DFT results

Within r2SCAN+rVV10, Sb_3 supported on non-terminated Si(100) with a p(2×2) buckled-dimer structure (lowest flat-lying form) is found to have a minimum Sb-Sb interatomic distance in the cluster of 2.83 Å, a minimum distance to surface Si atoms of 2.57 Å, a cluster net spin magnetic moment from Hirshfeld analysis of 0.8 Bohr magnetons and a metal–support adhesion energy of the whole cluster, with the free cluster held in its adsorbed shape (positive if bound) of 6.29 eV.
Within r2SCAN+rVV10, Sb_3 cluster supported on a MoSe2 monolayer (lowest heaped or upright form) is found to have a minimum Sb-Sb interatomic distance in the cluster of 2.64 Å, a minimum distance to surface Se atoms of 2.69 Å, a Σq_Bader over the cluster atoms of 0.13 e, a cluster net spin magnetic moment from Hirshfeld analysis of 0.6 Bohr magnetons and a metal–support adhesion energy of the whole cluster, with the free cluster held in its adsorbed shape (positive if bound) of 0.73 eV.